First-principles data

- (0001) surface of β-Si3N4 bearing 6.0 NH2 and 6.0 NH per square nanometer, band of the scissor of NH2 bonded to Hf (2 modes per cell) at the reacting site after the step N-Hf(NH2)(NMe2)2* + NH3 → N-Hf(NH2)2(NMe2)* + HNMe2 (earlier: Hf(NMe2)4 binds at N-H and loses NMe2 as HNMe2, then NH3 replaces the grafted group's NMe2 with NH2, releasing HNMe2), in-plane cell area of 1.5 nm²: rev-vdW-DF2 (remark: such values missed their lab check in r2SCAN+rVV10; the product may have lower forms) intensity-weighted average harmonic wavenumber 1496 cm⁻¹
- amorphous SiO2 with 4.1 OH per nm², band of the O-H stretch of hydrogen-bonded OH bonded to Si (the lower in wavenumber of 2 such; one mode per cell) at the reacting site before the step O-H* + SiMe3(NEt2) → O-SiMe2(NEt2)* + CH4, 1.5 nm² cell: DFT-PBEsol (remark: such values missed their lab check in r2SCAN+rVV10; one small patch, and a learned potential made the glass) band position (harmonic approximation) 3166 cm⁻¹